Computed values

Within r²SCAN, trigonal AgAsTeO₆ [P3̄1c] is found to have a D_calc of 5.82 g/cc, an energy relative to the most stable decomposition products of -27 meV atom⁻¹ and an E_coh of 3.77 eV per atom. Ca2Al3O6 [I-43m] was studied in r²SCAN, where its D_calc equals 2.35 g/cc, its energy relative to the most stable decomposition products equals 55 meV atom⁻¹ and its E_coh equals 6.07 eV per atom. 2H-AgGaO2 [P63/mmc] was studied in r2SCAN+rVV10, where its D_calc equals 7.35 g/cc, its energy relative to the most stable decomposition products equals -67 meV atom⁻¹ and its E_coh equals 4.44 eV per atom. Within r²SCAN, Hf6Fe23 [Fm-3m] is found to have a D_calc of 9.91 g/cc, an energy relative to the most stable decomposition products of 22 meV atom⁻¹, an E_coh of 5.18 eV per atom and an electronic DOS g(E_F) of 0.57 per eV per atom. Within r2SCAN+rVV10, triclinic TlNbI₄Br₂ [P1] is found to have a D_calc of 5.28 g/cc and an E_coh of 2.94 eV per atom. Within r2SCAN+U, triclinic Bi₈Fe₅Cr₃O₂₄ [P1] is found to have a D_calc of 8.40 g/cc and an energy relative to the most stable decomposition products of 16 meV atom⁻¹. Within r2SCAN+D3, orthorhombic nitrosonium tetrafluoroborate [P2₁2₁2₁] is found to have a D_calc of 2.42 g/cc and an energy relative to the most stable decomposition products of -75 meV atom⁻¹. Measurements on (NO)(BF4) (rhombic, Pnma) find a density of 2.185 g/cm³ (298 K). rhombohedral SrHfZr₂N₄ [R3̄m] was studied in r²SCAN, where its D_calc equals 8.01 g/cc, its energy relative to the most stable decomposition products equals 36 meV atom⁻¹, its E_coh equals 6.59 eV per atom and its electronic DOS g(E_F) equals 0.21 per eV per atom. Within r2SCAN+rVV10, tetragonal SrCu₂SiTe₄ [I4̄2m] is found to have a D_calc of 5.52 g/cc, an energy relative to the most stable decomposition products of 111 meV atom⁻¹ and an E_coh of 3.61 eV per atom. Within r²SCAN, tetragonal LiAgB₂S₄ [I4̄] is found to have a D_calc of 3.54 g/cc, an energy relative to the most stable decomposition products of 32 meV atom⁻¹ and an E_coh of 4.20 eV per atom. Within r²SCAN, rhombohedral ScNb₃O₆ [R32] is found to have a D_calc of 5.80 g/cc, an energy relative to the most stable decomposition products of 20 meV atom⁻¹ and an E_coh of 6.96 eV per atom. tetragonal thorium nitride bromide [P4/nmm] was studied in revTPSS, where its D_calc equals 8.51 g/cc.